First-principles data

PBEsol predicts that Ba$_{2}$SrV$_{2}$O$_{8}$ (R$\bar{3}$m) (remark: doubtful: the cell and its end members may not have kept one structure) has a Ba$_{3}$V$_{2}$O$_{8}$–Sr$_{3}$V$_{2}$O$_{8}$ mixing energy (R$\bar{3}$m endmembers as reference) of 15.18 meV/atom.